DFT results

Compound	Symmetry	System	Functional	Result
HgPdP2O7	No. 15	-	r²SCAN	bulk over shear modulus 1.94; longitudinal sound speed 3.73 km/s; transverse sound speed 2.06 km/s; mean sound speed 2.30 km/s; Debye temperature 285 K; minimum lattice thermal conductivity 0.76 W/(m K)
CaLa6Sc	P4/mmm	-	r²SCAN	plasma frequency 1.85 eV; rms Fermi velocity 2.41 ×10⁵ m/s; resistivity times mean free path 39.3 ×10⁻¹⁶ Ω m²; lowest plasma frequency 1.57 eV; highest plasma frequency 1.97 eV; resistivity times mean free path along best axis 34.9 ×10⁻¹⁶ Ω m²
C8H9BrO2	Pnma	-	HSE	computed least direct gap 4.76 eV; computed band gap with spin-orbit coupling 4.54 eV
Ba5Al5Sb	No. 187	-	r²SCAN	sunlight absorbed by an opaque piece 49 %; daylight through a 10 nm film 28 %; width of hyperbolic range 0.00 eV; mean interband ε2 from 800 to 2500 nm 23
Al2VBr8	No. 12	-	r2SCAN+U+rVV10 shifted to the HSE06 gap	refractive index at 589 nm (along b) 1.81; refractive index at 589 nm (at 39° from a) 1.86; refractive index at 589 nm (at 36° from c) 1.87
Ba2Mg5Zn12	R-3m	-	r²SCAN	reflectance (450 nm) 69 %; reflectance (550 nm) 71 %; reflectance (633 nm) 72 %; reflectance (650 nm) 72 %
Cu7Si	No. 225	-	r²SCAN	permittivity at 633 nm (ε1) -12; permittivity at 633 nm (ε2) 12
CaRhSn3	I4mm	119Sn Mössbauer spectrum	r²SCAN	mean isomer shift against CaSnO3 or SnO2 2.12 mm/s
Mg5Sn2	No. 72	-	r²SCAN	bulk modulus 46 GPa
Ba2SrBiN	No. 123	-	r2SCAN+rVV10	states at Fermi level with spin-orbit coupling 0.03 per eV per atom
NbPd2Se3	No. 11	-	r2SCAN+rVV10	energy of formation -0.6 eV/atom
MnTi3Sn2(PO4)6	R3	-	r2SCAN+U	energy above hull 5 meV/atom; density 3.53 g/cm³; formation energy with spin-orbit coupling -2.610 eV/atom
BaCu2O4	I41/a	-	r²SCAN	hole mass (in the ab plane) 7.5 m_e; hole mass (along c) 6.9 m_e
BaVF4	Cmcm	-	r2SCAN+U	electron density of states mass 0.57 m_e; effective density of conduction states at 300 K 1.1e+19 per cm³; distance to the next conduction band of its spin 0.64 eV; hole mass 32 m_e; hole density of states mass 32 m_e; effective density of valence states at 300 K 4.5e+21 per cm³
C15H13BrO4	No. 2	-	r2SCAN+rVV10	volume 10 Å³/atom
Sc5Ge3	No. 140	-	r²SCAN	mean Bader charge (Sc) 1.35 e; mean Bader charge (Ge) -2.15 e